r2SCAN+rVV10 run on C10H4Ba2O9 in C2/c, no. 15 finished: average volume of barium atoms by Bader partitioning = 24.2 Å3, average volume of hydrogen atoms by Bader partitioning = 3.8 Å3, average volume of carbon atoms by Bader partitioning = 7.4 Å3, average volume of oxygen atoms by Bader partitioning = 15.4 Å3
r2SCAN run on PdPt2Cu9 in P4/mmm finished: average volume of palladium atoms by Bader partitioning = 15.6 Å3, average volume of platinum atoms by Bader partitioning = 17.7 Å3, average volume of copper atoms by Bader partitioning = 11.0 Å3
r2SCAN+rVV10 run on Br4HPu in P-1, no. 2 finished: average volume of plutonium atoms by Bader partitioning = 21.5 Å3, average volume of hydrogen atoms by Bader partitioning = 3.9 Å3, average volume of bromine atoms by Bader partitioning = 39.0 Å3
r2SCAN+rVV10 run on Ba6P2Pd in C2/m, no. 12 finished: average volume of barium atoms by Bader partitioning = 45.7 Å3, average volume of palladium atoms by Bader partitioning = 45.2 Å3, average volume of phosphorus atoms by Bader partitioning = 44.1 Å3